low-density a-InGaZnO4 model with ρ = 5.24 g·cm⁻³, In atom (bonded to 6 O; 3.03 Å from the defect) at interstitial H (charge -1; as a hydroxyl; nearest metals Ga at 2.4 Å, Zn at 2.5 Å, Ga at 2.6 Å, Zn at 2.6 Å and Zn at 3.0 Å)
functional: DFT (r2SCAN)
remark: not checked against measurements; a learned potential made the glass; metals trap two of the electrons, and in HSE06 such forms are almost never as stable as charge +1; includes a lasting rearrangement of the glass; without the cell's charged background, about 0.2 eV higher per unit of positive charge; with the core hole its sign may differ
In 1s BE shift (initial state only) vs. mean In BE of the defect-free film: -0.54 eV
In 1s binding energy shift in the initial-state approximation, relative to the same atom without the defect: 0.03 eV